DFT results

tetragonal LaIrPdSn₂ [P4/nmm] by r²SCAN => reflectance at 450 nm 40 %, reflectance at 550 nm 43 %, reflectance at 633 nm 49 %, reflectance at 650 nm 52 %